DFT results

At the r²SCAN level, L12 Mn3Ge in Pm-3m shows a vibrational free energy (50 K) of 34 meV/atom, a vibrational free energy (100 K) of 31 meV/atom, a vibrational free energy (200 K) of 16 meV/atom, a vibrational free energy (298 K) of -10 meV/atom, a vibrational free energy (600 K) of -134 meV/atom and a vibrational free energy (1000 K) of -356 meV/atom.

At the r2SCAN+U level, inverse trirutile O6V2W shows a vibrational free energy (50 K) of 71 meV/atom, a vibrational free energy (100 K) of 70 meV/atom, a vibrational free energy (200 K) of 63 meV/atom, a vibrational free energy (298 K) of 48 meV/atom, a vibrational free energy (600 K) of -30 meV/atom and a vibrational free energy (1000 K) of -189 meV/atom.

At the r2SCAN+rVV10 level, Sr3GeTe4 in Pmn21 shows a vibrational free energy (50 K) of 16 meV/atom, a vibrational free energy (100 K) of 8 meV/atom, a vibrational free energy (200 K) of -23 meV/atom, a vibrational free energy (298 K) of -65 meV/atom, a vibrational free energy (600 K) of -241 meV/atom and a vibrational free energy (1000 K) of -535 meV/atom.

At the r²SCAN level, beta-molybdenum diboride in R-3m, No. 166 shows a vibrational free energy (50 K) of 92 meV/atom, a vibrational free energy (100 K) of 91 meV/atom, a vibrational free energy (200 K) of 87 meV/atom, a vibrational free energy (298 K) of 77 meV/atom, a vibrational free energy (600 K) of 17 meV/atom and a vibrational free energy (1000 K) of -115 meV/atom.

According to r²SCAN, CrNb4Si3 in I4/mcm, No. 140 has a vibrational free energy (50 K) of 46 meV/atom, a vibrational free energy (100 K) of 44 meV/atom, a vibrational free energy (200 K) of 33 meV/atom, a vibrational free energy (298 K) of 12 meV/atom, a vibrational free energy (600 K) of -91 meV/atom and a vibrational free energy (1000 K) of -287 meV/atom.

At the r2SCAN+rVV10 level, NiPtS4 in P2/m, No. 10 shows a vibrational free energy (50 K) of 48 meV/atom, a vibrational free energy (100 K) of 46 meV/atom, a vibrational free energy (200 K) of 34 meV/atom, a vibrational free energy (298 K) of 14 meV/atom, a vibrational free energy (600 K) of -89 meV/atom and a vibrational free energy (1000 K) of -284 meV/atom.

At the r²SCAN level, Cu3MnS2Se2 in C2, No. 5 shows a vibrational free energy (50 K) of 31 meV/atom, a vibrational free energy (100 K) of 26 meV/atom, a vibrational free energy (200 K) of 5 meV/atom, a vibrational free energy (298 K) of -27 meV/atom, a vibrational free energy (600 K) of -167 meV/atom and a vibrational free energy (1000 K) of -412 meV/atom.

According to r²SCAN, Ti5CN4 in R-3m has a vibrational free energy (50 K) of 75 meV/atom, a vibrational free energy (100 K) of 75 meV/atom, a vibrational free energy (200 K) of 69 meV/atom, a vibrational free energy (298 K) of 58 meV/atom, a vibrational free energy (600 K) of -13 meV/atom and a vibrational free energy (1000 K) of -160 meV/atom.

According to r²SCAN, AlB2Li3O6 in P-1, No. 2 has a vibrational free energy (50 K) of 103 meV/atom, a vibrational free energy (100 K) of 102 meV/atom, a vibrational free energy (200 K) of 97 meV/atom, a vibrational free energy (298 K) of 86 meV/atom, a vibrational free energy (600 K) of 25 meV/atom and a vibrational free energy (1000 K) of -106 meV/atom.

According to r²SCAN, KLi4NbO5 in P-1, No. 2 has a vibrational free energy (50 K) of 72 meV/atom, a vibrational free energy (100 K) of 71 meV/atom, a vibrational free energy (200 K) of 64 meV/atom, a vibrational free energy (298 K) of 50 meV/atom, a vibrational free energy (600 K) of -28 meV/atom and a vibrational free energy (1000 K) of -187 meV/atom.

At the r²SCAN level, Ni5Si in Cmmm shows a vibrational free energy (50 K) of 42 meV/atom, a vibrational free energy (100 K) of 40 meV/atom, a vibrational free energy (200 K) of 28 meV/atom, a vibrational free energy (298 K) of 6 meV/atom, a vibrational free energy (600 K) of -103 meV/atom and a vibrational free energy (1000 K) of -306 meV/atom.

According to r²SCAN, RbAg3S2 in C2/m has a vibrational free energy (50 K) of 20 meV/atom, a vibrational free energy (100 K) of 11 meV/atom, a vibrational free energy (200 K) of -20 meV/atom, a vibrational free energy (298 K) of -62 meV/atom, a vibrational free energy (600 K) of -235 meV/atom and a vibrational free energy (1000 K) of -524 meV/atom.

At the r2SCAN+rVV10 level, Ga2S2Te in Cc, No. 9 shows a vibrational free energy (50 K) of 35 meV/atom, a vibrational free energy (100 K) of 30 meV/atom, a vibrational free energy (200 K) of 11 meV/atom, a vibrational free energy (298 K) of -19 meV/atom, a vibrational free energy (600 K) of -152 meV/atom and a vibrational free energy (1000 K) of -387 meV/atom.

According to r²SCAN, Bi2MgO6Pd in P2_1/c, No. 14 has a vibrational free energy (50 K) of 58 meV/atom, a vibrational free energy (100 K) of 56 meV/atom, a vibrational free energy (200 K) of 45 meV/atom, a vibrational free energy (298 K) of 26 meV/atom, a vibrational free energy (600 K) of -70 meV/atom and a vibrational free energy (1000 K) of -253 meV/atom.

At the r²SCAN level, GeInO3 in P-31m, No. 162 shows a vibrational free energy (50 K) of 66 meV/atom, a vibrational free energy (100 K) of 65 meV/atom, a vibrational free energy (200 K) of 56 meV/atom, a vibrational free energy (298 K) of 39 meV/atom, a vibrational free energy (600 K) of -48 meV/atom and a vibrational free energy (1000 K) of -219 meV/atom.

At the r²SCAN level, AgLaO2 in P6_3/mmc, No. 194 shows a vibrational free energy (50 K) of 44 meV/atom, a vibrational free energy (100 K) of 40 meV/atom, a vibrational free energy (200 K) of 22 meV/atom, a vibrational free energy (298 K) of -5 meV/atom, a vibrational free energy (600 K) of -128 meV/atom and a vibrational free energy (1000 K) of -349 meV/atom.